First-principles data

SiH₂Cl adspecies on the Si termination of C54 TiSi₂(111) by RPBE//rev-vdW-DF2 (remark: the same calculation in rev-vdW-DF2 missed its lab check) → formation energy E_f with respect to gaseous SiH₄, HCl and H₂ -0.68 eV
Cp adsorbed on Al-terminated Al3Ta(110) by RPBE//rev-vdW-DF2 (remark: the same calculation in rev-vdW-DF2 missed its lab check) → E_form using CH₄ gas and H₂ gas as references 6.17 eV
self-trapped-hole peroxide state (q = +2) in a-In-Ga-Zn-O with In:Ga:Zn = 1:3:6, on atoms within a few Å of an O site at the top of the valence band, originally bonded to Zn at 1.96 Å, Zn at 1.96 Å, Zn at 2.02 Å, Zn at 2.04 Å, Fermi level at the conduction band minimum, against the perfect film by HISS (remark: a learned potential made the glass; not checked against measurements, and a related check on crystals missed; one site in one model) → formation energy in charge state +2 4.29 eV
SiH₂F* on Co/Si-terminated CoSi(100) by r2SCAN+rVV10//rev-vdW-DF2 (remark: the same calculation in rev-vdW-DF2 missed its lab check; the slab's lower magnetic state isn't used) → formation energy E_f with respect to gaseous HF, SiH₄ and H₂ -2.75 eV